Simulation summary

| Compound | Symmetry | Method | Remark | Result |
|---|---|---|---|---|
| MgTe$_6$O$_{13}$ | R$\bar{3}$, #148 | HSE06 | - | calculated least direct gap 4.36 eV; calculated band gap with spin-orbit coupling 4.20 eV; calculated least direct gap with spin-orbit coupling 4.27 eV |
| CuSi2P3 | Imm2 | HSE06 | - | calculated least direct gap 0.27 eV; calculated band gap with spin-orbit coupling 0.27 eV; calculated least direct gap with spin-orbit coupling 0.27 eV |
| silver copper fluoride AgCu$_2$F$_6$ | C2/m, #12 | HSE06 | - | calculated least direct gap 0.58 eV |
| barium holmium telluride BaHo$_2$Te$_4$ | Pnma, #62 | HSE06 | 4f levels left out | calculated least direct gap 1.34 eV; calculated band gap with spin-orbit coupling 1.11 eV; calculated least direct gap with spin-orbit coupling 1.11 eV |
| rubidium iron plutonium oxide Rb$_2$FePu$_3$O$_{12}$ | C2/m, #12 | r²SCAN | - | calculated least direct gap 0.82 eV; calculated band gap with spin-orbit coupling 0.59 eV |
| strontium palladium hydride Sr$_2$PdH$_4$ | Pnma, #62 | HSE06 | - | calculated least direct gap 2.69 eV; calculated band gap with spin-orbit coupling 2.52 eV |
| AgC$_2$N$_2$H$_4$S | P$\bar{1}$, #2 | HSE06 | - | calculated least direct gap 4.42 eV; calculated band gap with spin-orbit coupling 4.31 eV |
| ZnVO(SeO$_3$)$_2$ | P2$_1$/c, #14 | HSE06 | - | calculated least direct gap 3.51 eV |
| TlMnGe2Br8 | P-1 | r²SCAN+U+rVV10 | - | calculated least direct gap 0.31 eV; calculated band gap with spin-orbit coupling 0.23 eV |
| lithium barium silicide Li$_2$Ba$_3$Si$_2$ | Pbcm, #57 | HSE06 | - | calculated least direct gap 0.65 eV; calculated band gap with spin-orbit coupling 0.56 eV |
| C$_{13}$H$_{17}$FO$_3$S | P2$_1$, #4 | r²SCAN+rVV10 | - | calculated least direct gap 4.39 eV |
| BaLuFe4O7 | P21 | HSE06 | - | calculated least direct gap 2.33 eV |